Simulation summary

[GAM] ZrVTe₄ (zirconium vanadium telluride), neutral Zr-site vacancy in a sheet, 36-atom cell: mean density of states in a window of roughly ±0.4 eV centred on EF = 0.652 states/eV per atom, spin polarization ratio near the Fermi energy = 47.16 %, net magnetic moment of the simulation cell (spin only) = 8.476 Bohr magnetons, maximum local spin moment = 1.882 Bohr magnetons
[GGA-PBEsol] NbW, (010) film, about 11 Å thick ({100} on the underlying cubic axes), with Mo for the outermost W: mean density of states in a window of roughly ±0.2 eV centred on EF = 0.887 states/eV per atom
[r2SCAN-L] In₈P₅Sb₃ (P1, triclinic), Te replacing Sb (site 1 of 3), 1 in 6 (remark: doubtful: it includes the strain energy of another functional's geometry): substitution energy = 0.00 eV
[GGA-PBEsol] Mg₂ZnCd₂O₅ (magnesium zinc cadmium oxide) (Cm, monoclinic): cell volume per atom = 13.4 Å³/atom
[HSE12s] V2Pd2C (R-3m), (10-11) surface, 9.8 Å film: work function Φ = 4.30 eV
[HSE] Cs₄CuAgAs₂ (cesium copper silver arsenide) (C2/m, monoclinic): mass per unit volume = 4.829 g/cm3, average nearest-neighbour interatomic distance = 3.071 Å, a-axis length = 8.014 Å, unit-cell edge length b = 11.23 Å, cell length c = 6.520 Å, conventional unit cell angle β = 90.88 °
[GGA-PBEsol] Ge₉SiSn₂ (P3m1, trigonal), Ga replacing Ge (site 7 of 9), 1 in 36 (remark: doubtful): net magnetic moment of the simulation cell (spin only) = 0.408 Bohr magnetons, maximum local spin moment = 0.018 Bohr magnetons
[PET-OMat-S (machine-learned potential)] In5SnSb2AsTe (P1): GH = 17.17 GPa, isotropic Young's modulus in the Voigt–Reuss–Hill (VRH) scheme = 44.52 GPa, maximum phonon frequency at Γ (simulation cell) = 194.1 cm^-1, mixing enthalpy with respect to P1 In₅SnSb₃Te and P1 In₅SnAs₃Te = 1.085 meV per atom, polycrystalline Poisson's ratio ν (Hill average) = 0.297, polycrystalline longitudinal sound velocity = 3.346 km/s
[optB88-vdW] TiGaO₃ (titanium gallium oxide) (R3c, rhombohedral): mean density of states in a window of roughly ±0.4 eV centred on EF = 0.570 states/eV per atom, spin polarization ratio near the Fermi energy = 93.76 %, maximum local spin moment = 0.876 Bohr magnetons
[MACE-MPA-0 (machine-learned potential)] huntite (C₄CaMg₃O₁₂), S replacing O (site 2 of 3), 1 in 24: substitution energy = 4.31 eV
[GGA-PBEsol] Ir2NiCu2Al3 (Cmm2), Co substituting for Ni, 1 in 4: substitution energy = 0.42 eV
[GGA-PBEsol] intermetallic Sc₈Ta (I4/mmm, tetragonal), neutral Sc-site vacancy (next to 11 Sc and 1 Ta), 27-atom cell: mean density of states in a window of roughly ±0.4 eV centred on EF = 1.495 states/eV per atom
[MS-PBEl] NbFe2In (Fm-3m), (110) surface, 8.6 Å film (remark: doubtful: it includes the strain energy of another functional's geometry): specific surface energy = 1.97 J m-2
[HSE] Ce₂N₂Se(101̄1) surface (P3̄m1, trigonal), 15.1 Å film: ionisation energy = 2.94 eV
[r2SCAN+rVV10] intermetallic TiPd₇ (C2/m, monoclinic), Ni replacing Pd (next to 12 Pd), 1 in 28: substitution energy = 0.45 eV
[BEEF-vdW] Ti4WCo3 (P4/mmm): mean density of states in a window of roughly ±0.4 eV centred on EF = 1.062 states/eV per atom